Experimentally, CuGaTe2 (I-42d) has a Young's modulus of 60.4 GPa (chalcopyrite, ultrasound). We ran PET-MAD-S 1.6 (machine-learned potential) on chalcopyrite copper gallium telluride and found that its GH is 24.20 GPa, its E_VRH is 62.77 GPa, its elastic tensor component C11 is 71.12 GPa, its elastic tensor component C12 is 41.97 GPa, its elastic tensor component C13 is 41.59 GPa and its elastic tensor component C33 is 70.82 GPa.
When CdS (P63mc) is measured, the shear modulus is 15 GPa. When CdS (hexagonal, P63mc) is measured, the Young's modulus is 42 GPa (293 K, polycrystal average from single-crystal data). We ran DFT (PBE) on rock-salt CdS in Fm-3m and found that its GH is 33.82 GPa, its E_VRH is 87.83 GPa, its elastic tensor component C11 is 119.0 GPa, its elastic tensor component C12 is 49.49 GPa and its elastic tensor component C44 is 33.22 GPa.